{"formula": "SrSnF6", "sg": "Fm-3m", "xc": "PBE0", "calculated band gap [eV]": 8.88}
{"formula": "F6MnNb", "sg": "#2", "xc": "r2SCAN", "calculated band gap [eV]": 0.77}
{"formula": "FLuSe", "sg": "#194", "xc": "DD-r2SCANH with spin-orbit coupling", "calculated band gap [eV]": 3.20}
{"formula": "LiNiSn", "sg": "Cmcm", "xc": "r2SCAN", "calculated band gap [eV]": 0.00}